Calculated properties

Within DFT (r2SCAN), a (100)-oriented surface of Ta₂ReSi (space group No. 133) is found to have a vacuum work function of 3.96 eV.
Within DFT (r2SCAN), a (0001)-oriented surface of Cs₆Ti₇Te₁₄ (space group No. 148) is found to have a vacuum work function of 1.45 eV.
Within DFT (r2SCAN), a (10-10)-oriented surface of Ti₅MnSb₃ (space group No. 193) is found to have a vacuum work function of 4.15 eV.
A (041)-oriented surface of ScNi₄P₂ (space group No. 65) (no spin) was studied in DFT (r2SCAN), where its vacuum work function equals 4.32 eV.
A (100)-oriented surface of FePtSi (space group No. 62) was studied in DFT (r2SCAN), where its vacuum work function equals 4.36 eV.
The (310) surface of HfZn (space group Pm-3m) was studied in DFT (r2SCAN), where its vacuum work function equals 3.96 eV.
The (101) surface of MnPt (space group P4/mmm) was studied in DFT (r2SCAN), where its vacuum work function equals 4.92 eV.
A (001)-oriented surface of ThCr₂Si₂C (space group No. 123) was studied in DFT (r2SCAN), where its vacuum work function equals 2.88 eV.
Within DFT (r2SCAN), a (10-14)-oriented surface of Ti₄Mo₂Fe₇ (space group No. 166) is found to have a vacuum work function of 3.71 eV.
A (110)-oriented surface of Heusler Co₂TiSn was studied in DFT-PBEsol, where its vacuum work function equals 4.35 eV.
Within DFT (r2SCAN), a (210)-oriented surface of RuCuZn₂ (space group No. 225) is found to have a vacuum work function of 4.42 eV.
Within DFT (r2SCAN), a (111)-oriented surface of TaMn (space group No. 221) (no spin) is found to have a vacuum work function of 3.78 eV.
A (001)-oriented surface of LiMnC (space group No. 129) was studied in DFT (r2SCAN), where its vacuum work function equals 1.58 eV.
A (0001)-oriented surface of Nb₄Mn₆NiBe (space group No. 164) (no spin) was studied in DFT-PBEsol, where its vacuum work function equals 3.75 eV.
A (510)-oriented surface of FeSi (space group No. 12) was studied in DFT (r2SCAN), where its vacuum work function equals 4.64 eV.
Within r2SCAN+rVV10, a (110)-oriented surface of PdHg₂Sn (space group No. 64) is found to have a vacuum work function of 4.20 eV.